First-principles data

formula  case  theory  remark  result
the gas-phase oxidative addition MoBr4 + H2 → MoH2Br4  -  PBE0-D3(BJ)//ωB97X-D3(BJ)  the same calculation in ωB97M-V missed its lab check on transition metals' reaction enthalpies  Δ_rH(298 K) 135.3 kJ/mol
gas-phase reaction ZrBr3 → ZrBr2 + Br  -  ωB97M(2)//PBE0-D3(BJ)  not checked against measurements; a ground state's spin is unsure  Δ_rH(298 K) 443.4 kJ/mol
gas-phase reaction PtMe2(cod) + HF → PtMeF(cod) + CH4  cod: 1,5-cyclooctadiene  PBE0-D3(BJ)  not checked against measurements  ΔH_rxn at 298 K -44.2 kJ/mol; ΔS(298 K, 1 bar) for the reaction 3 J/(mol K)
the gas-phase ligand exchange SiF4 + Al(CH3)2Cl → SiClF3 + Al(CH3)2F  -  PBE0-D3(BJ)//ωB97X-D3(BJ)  not checked against measurements  Δ_rH(298 K) 31.4 kJ/mol
oxidative addition reaction Ir(CH2CHCH2)(CO)2 + SiH2Cl2 → Ir(CH2CHCH2)(SiH2Cl)Cl(CO)2 in the gas phase  -  PW6B95-D3(BJ)//ωB97X-D3(BJ)  the same calculation in ωB97M-V missed its lab check on transition metals' reaction enthalpies  Δ_rH(298 K) -24.3 kJ/mol
gas-phase silylation reaction Al(CH3)2Cl + SiH2Cl2 → Al(SiHCl2)(CH3)2 + HCl  -  CCSD(T)//ωB97X-D3(BJ)  not checked against measurements  Δ_rH(298 K) 168.2 kJ/mol
the gas-phase ligand exchange WF6 + Al(N(CH3)2)3 → W(N(CH3)2)F5 + Al(N(CH3)2)2F  -  PW6B95-D3(BJ)//ωB97X-D3(BJ)  not checked against measurements  Δ_rH(298 K) -92.5 kJ/mol
the gas-phase reaction SiMe2(OMe)2 + HF → SiMe2F(OMe) + MeOH  -  r2SCAN-D4//PBE0-D3(BJ)  not checked against measurements  ΔH_rxn at 298 K -45.1 kJ/mol
gas-phase reaction ZrMe4 + H2S → ZrMe3(SH) + CH4  -  CCSD(T)//PBE0-D3(BJ)  not checked against measurements  ΔH_rxn at 298 K -144.8 kJ/mol
gas-phase reaction CrO2(OiPr)2 → CrO2H(OiPr) + Me2CO  -  r2SCAN-D4//PBE0-D3(BJ)  not checked against measurements  ΔH_rxn at 298 K 156.4 kJ/mol
the gas-phase reaction Ta(NtBu)(NEt2)3 → Ta(NtBu)H(NEt2)2 + EtN=CHMe  -  ωB97M(2)//PBE0-D3(BJ)  not checked against measurements  ΔH_rxn at 298 K 166.4 kJ/mol
gas-phase reaction Rh(cod)Cp → RhCp + cod  cod: 1,5-cyclooctadiene  RPBE//PBE0-D3(BJ)  not checked against measurements  Δ_rH(298 K) 295.2 kJ/mol